r2SCAN + SOC run on PbCdCa in P6̄2m, no. 189, electron transport (remark: The undoped crystal's own electrons and holes change the coefficient by 10 μV/K or more up to 10²¹ per cm³ at 300 K, up to 10²¹ at 600 K and up to 10²¹ at 900 K, and the second set's often at heavier doping and lower temperature too. Those values hang on the overlap, and on giving electrons and holes the same relaxation time. r2SCAN can close a real gap. HSE06 gives these bands no gap) finished: thermopower S with 1e+18 carriers/cm³ at 600 K = -49 uV/K, thermopower S with 1e+19 carriers/cm³ at 600 K = -48 uV/K, thermopower S with 1e+20 carriers/cm³ at 600 K = -46 uV/K, thermopower S with 1e+21 carriers/cm³ at 600 K = -28 uV/K
HSE06 + SOC run on Ba2PO3N in Pnma, holes finished: thermopower S with 1e+18 carriers/cm³ at 600 K = 721 uV/K, thermopower S with 1e+19 carriers/cm³ at 600 K = 523 uV/K, thermopower S with 1e+20 carriers/cm³ at 600 K = 326 uV/K, thermopower S with 1e+21 carriers/cm³ at 600 K = 140 uV/K
HSE06 + SOC run on scandium sesquisulfide in P1̄, no. 2, electron transport finished: thermopower S with 1e+18 carriers/cm³ at 600 K = -692 uV/K, thermopower S with 1e+19 carriers/cm³ at 600 K = -494 uV/K, thermopower S with 1e+20 carriers/cm³ at 600 K = -295 uV/K, thermopower S with 1e+21 carriers/cm³ at 600 K = -103 uV/K
HSE06 + SOC run on lithium metatantalate in Cmcm, no. 63, electron transport finished: thermopower S with 1e+18 carriers/cm³ at 600 K = -582 uV/K, thermopower S with 1e+19 carriers/cm³ at 600 K = -385 uV/K, thermopower S with 1e+20 carriers/cm³ at 600 K = -202 uV/K, thermopower S with 1e+21 carriers/cm³ at 600 K = -66 uV/K
HSE06 + SOC run on MgY₂Te₄ in C2/m, no. 12, valence-band holes finished: thermopower S with 1e+18 carriers/cm³ at 600 K = 541 uV/K, thermopower S with 1e+19 carriers/cm³ at 600 K = 348 uV/K, thermopower S with 1e+20 carriers/cm³ at 600 K = 180 uV/K, thermopower S with 1e+21 carriers/cm³ at 600 K = 57 uV/K
HSE run on SrGa2O4 in P21/c, electrons finished: thermopower S with 1e+18 carriers/cm³ at 600 K = -458 uV/K, thermopower S with 1e+19 carriers/cm³ at 600 K = -264 uV/K, thermopower S with 1e+20 carriers/cm³ at 600 K = -99 uV/K
r2SCAN + SOC run on GaInZnSe₂S₂ in P1, no. 1, valence-band holes finished: thermopower S with 1e+18 carriers/cm³ at 600 K = 685 uV/K, thermopower S with 1e+19 carriers/cm³ at 600 K = 488 uV/K, thermopower S with 1e+20 carriers/cm³ at 600 K = 296 uV/K, thermopower S with 1e+21 carriers/cm³ at 600 K = 136 uV/K
HSE06 + SOC run on YPSe₃S in P1̄, no. 2, valence-band holes finished: thermopower S with 1e+18 carriers/cm³ at 600 K = 681 uV/K, thermopower S with 1e+19 carriers/cm³ at 600 K = 483 uV/K, thermopower S with 1e+20 carriers/cm³ at 600 K = 289 uV/K, thermopower S with 1e+21 carriers/cm³ at 600 K = 122 uV/K
r2SCAN + SOC run on AuCsSe₃ in C2/c, no. 15, valence-band holes (remark: The undoped crystal's own electrons and holes change the coefficient by 10 μV/K or more up to 10¹⁸ per cm³ at 900 K, and the second set's often at heavier doping and lower temperature too. Those values hang on the gap, and on giving electrons and holes the same relaxation time. r2SCAN usually makes a gap too narrow. HSE06 gives these bands a gap of 1.71 eV) finished: thermopower S with 1e+18 carriers/cm³ at 600 K = 635 uV/K, thermopower S with 1e+19 carriers/cm³ at 600 K = 438 uV/K, thermopower S with 1e+20 carriers/cm³ at 600 K = 250 uV/K, thermopower S with 1e+21 carriers/cm³ at 600 K = 112 uV/K
HSE06 + SOC run on BaIrIn4 in Pmma, electrons finished: thermopower S with 1e+18 carriers/cm³ at 600 K = 10 uV/K, thermopower S with 1e+19 carriers/cm³ at 600 K = 10 uV/K, thermopower S with 1e+20 carriers/cm³ at 600 K = 10 uV/K, thermopower S with 1e+21 carriers/cm³ at 600 K = 10 uV/K
HSE06 + SOC run on Bi₂Mg₆AsN in Fm3̄m, no. 225, valence-band holes finished: thermopower S with 1e+18 carriers/cm³ at 600 K = 441 uV/K, thermopower S with 1e+19 carriers/cm³ at 600 K = 301 uV/K, thermopower S with 1e+20 carriers/cm³ at 600 K = 145 uV/K, thermopower S with 1e+21 carriers/cm³ at 600 K = 88 uV/K
r2SCAN + SOC run on CuSbS₃ in R3̄, no. 148, electron transport (remark: The undoped crystal's own electrons and holes change the coefficient by 10 μV/K or more up to 10¹⁹ per cm³ at 600 K and up to 10²⁰ at 900 K, and the second set's often at heavier doping and lower temperature too. Those values hang on the gap, and on giving electrons and holes the same relaxation time. r2SCAN usually makes a gap too narrow. HSE06 gives these bands a gap of 0.86 eV) finished: thermopower S with 1e+18 carriers/cm³ at 600 K = -167 uV/K, thermopower S with 1e+19 carriers/cm³ at 600 K = -251 uV/K, thermopower S with 1e+20 carriers/cm³ at 600 K = -143 uV/K, thermopower S with 1e+21 carriers/cm³ at 600 K = -42 uV/K
HSE06 + SOC run on Sb₂TeSe₂ in R3̄m, no. 166, valence-band holes finished: thermopower S with 1e+18 carriers/cm³ at 600 K = 555 uV/K, thermopower S with 1e+19 carriers/cm³ at 600 K = 417 uV/K, thermopower S with 1e+20 carriers/cm³ at 600 K = 238 uV/K, thermopower S with 1e+21 carriers/cm³ at 600 K = 78 uV/K
r2SCAN + SOC run on CdAlCl4 in P-1, holes (remark: The holes are so heavy that they may hop rather than move in bands, which the calculation assumes) finished: thermopower S with 1e+18 carriers/cm³ at 600 K = 782 uV/K, thermopower S with 1e+19 carriers/cm³ at 600 K = 583 uV/K, thermopower S with 1e+20 carriers/cm³ at 600 K = 384 uV/K, thermopower S with 1e+21 carriers/cm³ at 600 K = 180 uV/K
r2SCAN + SOC run on SnCdSbP in I2₁2₁2₁, no. 24, valence-band holes (remark: The undoped crystal's own electrons and holes change the coefficient by 10 μV/K or more up to 10¹⁸ per cm³ at 300 K, up to 10¹⁹ at 600 K and up to 10²⁰ at 900 K, and the second set's often at heavier doping and lower temperature too. Those values, of which some even have their sign reversed, hang on the gap, and on giving electrons and holes the same relaxation time. r2SCAN usually makes a gap too narrow. HSE06 gives these bands a gap of 0.28 eV) finished: thermopower S with 1e+18 carriers/cm³ at 600 K = -38 uV/K, thermopower S with 1e+19 carriers/cm³ at 600 K = 173 uV/K, thermopower S with 1e+20 carriers/cm³ at 600 K = 163 uV/K, thermopower S with 1e+21 carriers/cm³ at 600 K = 72 uV/K
r2SCAN + SOC run on TaAg₃Te₄ in P4̄3m, no. 215, electron transport (remark: The undoped crystal's own electrons and holes change the coefficient by 10 μV/K or more up to 10¹⁸ per cm³ at 900 K, and the second set's often at heavier doping and lower temperature too. Those values hang on the gap, and on giving electrons and holes the same relaxation time. r2SCAN usually makes a gap too narrow. HSE06 gives these bands a gap of 1.75 eV) finished: thermopower S with 1e+18 carriers/cm³ at 600 K = -693 uV/K, thermopower S with 1e+19 carriers/cm³ at 600 K = -494 uV/K, thermopower S with 1e+20 carriers/cm³ at 600 K = -297 uV/K, thermopower S with 1e+21 carriers/cm³ at 600 K = -108 uV/K